Task: estimate the DFT (r2SCAN) result for orthorhombic Y₃Ag₄Al₄ (space group Immm).
Answer: λ_dip (reflectance) 420 nm and reflectance at the dip minimum 35 %

Task: estimate the DFT (r2SCAN) result for orthorhombic Y₃GaSn₂ (space group Pnma).
Answer: mean Y Bader volume 18.7 Å3, mean Ga Bader volume 25.6 Å3 and mean Sn Bader volume 38.6 Å3

Task: estimate the r²SCAN+rVV10 result for monoclinic Ba₂LaAl₂Sb₄ (space group C2/m).
Answer: ε1 at 633 nm 13 and optical dielectric constant (imaginary part, 633 nm) 9.1

Task: estimate the DFT (r2SCAN) result for monoclinic YAgSi (space group P2₁/m).
Answer: atomic volume 20.0 A^3/atom

Task: estimate the r²SCAN+rVV10 result for monoclinic Na₂PuGeTe₄ (space group P2/m).
Answer: DOS effective mass md* of the conduction band 7.9 m_0, Nc at room temperature 5.6e+20 cm^-3, energy separation to the next conduction band of the same spin 0.00 eV, mh 0.59 m_0, hole density-of-states effective mass 0.68 m_0 and Nv at room temperature 1.4e+19 cm^-3

Task: estimate the r²SCAN shifted to the HSE06 gap + SOC result for trigonal Cs₃BiSb₂O₆ (space group P3̄m1).
Answer: refractive index extrapolated to infinite wavelength 2.12, electronic contribution to the dielectric constant 4.48, refractive index n (λ = 589 nm) 2.28, double refraction at long wavelengths 0.118, birefringence at a wavelength of 589 nm 0.164 and E_onset (direct absorption, α = 1/μm) 1.75 eV

Task: estimate the DFT (r2SCAN) result for orthorhombic AuSn (space group Fddd).
Answer: N(EF) including spin-orbit coupling 0.47 per eV per atom

Task: estimate the DFT (r2SCAN) result for orthorhombic Ca₂RhIrGe₄ (space group Amm2).
Answer: per-atom electron population of the occupied Ge(4p) states 3.0 and barycentre of the filled part of the Ge 4p band referenced to the Fermi energy -3.31 eV

Task: estimate the r²SCAN + SOC result for MoMnFe2 (space group F-43m).
Answer: spin magnetization μ₀M 1.37 T

Task: estimate the GW (G₀W₀@r²SCAN) result for rhombohedral Pb₅I₂F₈ (space group R3m).
Answer: calculated smallest valence-to-conduction band separation at the same k-point 5.12 eV, Z factor at the valence band edge 0.79, CBM quasiparticle weight Z 0.82, calculated band gap with SOC 3.81 eV and calculated minimum direct band gap with spin-orbit coupling 4.47 eV

Q: What does DFT (r2SCAN) give for hexagonal Y₂Au₃Al₆ (space group P6̄2m)?
A: The R at λ = 450 nm is 51 %, the R at λ = 550 nm is 49 %, the R at λ = 633 nm is 46 % and the R at λ = 650 nm is 46 %.

Q: What does r²SCAN+rVV10 give for Cs2YGaBr6 (space group P21/c)?
A: The hole mass 20° off the bc-plane normal is 0.79 m_0, the mh at 20° to [001] is 0.81 m_0 and the mh* along b is 0.89 m_0.